Computed values

We ran HSEsol on Hg6 K2 S7 (P-42_1m) and found that its E_f is -0.52 eV/atom.
When CsV2HS2 (P4/mmm) is calculated with r²SCAN+rVV10, the E_f is -1.13 eV/atom.
We ran r²SCAN+rVV10 on Cr1 Mn3 O8 Rb1 (Cm) and found that its E_f is -2.22 eV/atom.
We ran r2SCAN on ordered KI0.5Cl0.5 (P4/mmm) and found that its E_f is -1.88 eV/atom.
We ran r²SCAN+rVV10 on I10 Ni1 Y6 (P-1) and found that its E_f is -1.41 eV/atom.
We ran PBE on I6 Pt1 Tl2 (P2_1/c) and found that its E_f is -0.40 eV/atom.
We ran r2SCAN on CsBiOF2 (C2/m) and found that its E_f is -2.29 eV/atom.
When Ho1 Li1 Se2 (R-3m) is calculated with r2SCAN, the E_f is -1.96 eV/atom.
We ran HSE06 on LuMg2TaO6 (R3) and found that its E_f is -3.08 eV/atom.
We ran PBE on Cr1 O6 Ti1 V1 (P4_2nm) and found that its E_f is -2.42 eV/atom.
When Li1 O4 Os1 (P-1) is calculated with r2SCAN, the E_f is -1.32 eV/atom.
We ran PBE on Bi4 Ca1 Cu1 La3 (R3m) and found that its E_f is -0.85 eV/atom.